Computed values

monoclinic HfO2 (P21/c), F on O's site next to a vacancy of O, on the O site with 4 Hf neighbours at a mean 2.20 Å and the O site with 3 Hf neighbours at a mean 2.08 Å, net spin 0 μB at charge -1 and 1 μB at charge -2 / DFT-r2SCAN (remark: a lower electronic state was found; one charge would lose its carrier to a band; the host also self-traps holes; such energies were too low in their lab check) / photon energy of vertical emission on hole capture at charge -2, if radiative: 4.04 eV